Calculated properties

When WVCN (R3m, No. 160) (+1% uniaxial strain along [0001]) is calculated with DFT-PBEsol, the electronic density of states near the Fermi level (within about 0.2 eV) is 0.437 states/eV per atom, the average Fermi velocity is 4.602 10⁵ m/s, the strain energy per atom is 0.938 meV per atom and the σ (uniaxial, tension positive) is 3.334 GPa.